formula; symmetry; theory; orientationally averaged ρλ figure of merit [10⁻¹⁶ Ω m²]; basal-plane ρλ [10⁻¹⁶ Ω m²]; out-of-plane (c-axis) ρλ product [10⁻¹⁶ Ω m²]; polycrystalline Poisson's ratio ν (Hill average); speed of sound (longitudinal, polycrystalline) [km s⁻¹]; polycrystalline shear wave velocity [km s⁻¹]
IrAgCu2; P3m1; DFT (PBEsol); 7.720; 6.551; 12.00; 0.346; 4.659; 2.260
TiCoCuAl; P4mm, No. 99; DFT (PBEsol); 11.05; 9.646; 15.60; 0.307; 6.294; 3.324